Computed values

Formula & Space group & Theory & Remark & Heat of formation [eV per atom] \\
\hline
RbNbO3 & R3m & DFT-LDA & - & -3.0 \\
AuZnAl4 & I41/amd & BEEF-vdW & - & -0.1 \\
Nb-Au-Pd compound NbAuPd & No. 67 & optB88-vdW & doubtful: it includes the strain energy of another functional's geometry & -0.1 \\
Ru2N & Pnnm & OFR2 & - & 0.3 \\
ZrZn3 & P63/mmc & rMS-RPBEl & doubtful: it includes the strain energy of another functional's geometry & -0.3 \\
LiGeAs & No. 166 & LAK & doubtful: it includes the strain energy of another functional's geometry & -0.2 \\
ScHf3C2S2 & P3m1 & SevenNet-0 (machine-learned potential) & - & -1.4 \\
TiPdCu2 & Pmmn & MACE-MPA-0 (machine-learned potential) & - & -0.3 \\